DFT results

We ran DFT-r2SCAN on FeMnY2O6 in #14 and found that its bulk modulus B is 175 GPa.
When NbThC2 in #166 is calculated with DFT-r2SCAN, the bulk modulus B is 206 GPa.
When Mg5Se4S in R-3m is calculated with r²SCAN+rVV10, the bulk modulus B is 70 GPa.
When wurtzite MgTe in P63mc is calculated with DFT-r2SCAN, the bulk modulus B is 37 GPa.
When Ti2S3 in #12 is calculated with DFT-r2SCAN, the bulk modulus B is 85 GPa.
We ran r²SCAN+rVV10 on BaNaP3O9 in #2 and found that its bulk modulus B is 51 GPa.
When MgCa2SrSi2O8 in #147 is calculated with DFT-r2SCAN, the bulk modulus B is 116 GPa.
We ran DFT-r2SCAN on IrFeMg in #99 and found that its bulk modulus B is 144 GPa.
We ran DFT-r2SCAN on AlZr2N MAX phase and found that its bulk modulus B is 151 GPa.
We ran DFT-r2SCAN on MnCrZr in #6 and found that its bulk modulus B is 89 GPa.
When ullmannite-type PdSbS is calculated with DFT-r2SCAN, the bulk modulus B is 95 GPa.
When In2BaSb4 in #62 is calculated with r²SCAN+rVV10, the bulk modulus B is 38 GPa.
We ran DFT-r2SCAN on Ti4AlSe4S4 in #216 and found that its bulk modulus B is 60 GPa.
We ran DFT-r2SCAN on Sc2(SeO3)3 in P63/m and found that its bulk modulus B is 20 GPa.
We ran r²SCAN+rVV10 on BaAs2P in #12 and found that its bulk modulus B is 44 GPa.
When Ruddlesden-Popper TiSr2O4 in #139 is calculated with DFT-r2SCAN, the bulk modulus B is 139 GPa.